DFT results

r²SCAN+rVV10 gives SbAs₂ (space group #12) a states at the Fermi level per eV per atom of its element (Sb 5s) of 0.017, a states at the Fermi level per eV per atom of its element (Sb 5p) of 0.28, a states at the Fermi level per eV per atom of its element (As 4s) of 0.005 and a states at the Fermi level per eV per atom of its element (As 4p) of 0.042. r2SCAN gives GaSc₂Y (space group #63) a states at the Fermi level per eV per atom of its element (Y 4d) of 0.69, a states at the Fermi level per eV per atom of its element (Sc 3d) of 0.87, a states at the Fermi level per eV per atom of its element (Ga 4s) of 0.013 and a states at the Fermi level per eV per atom of its element (Ga 4p) of 0.30. r2SCAN predicts that AlMg₂B₆ (space group #55) has a states at the Fermi level per eV per atom of its element (Al 3p) of 0.062 and a states at the Fermi level per eV per atom of its element (B 2p) of 0.16. r2SCAN gives YRh3Sn2 (space group P6/mmm) a states at the Fermi level per eV per atom of its element (Y 4d) of 0.46, a states at the Fermi level per eV per atom of its element (Rh 4d) of 0.34, a states at the Fermi level per eV per atom of its element (Sn 5s) of 0.036 and a states at the Fermi level per eV per atom of its element (Sn 5p) of 0.25.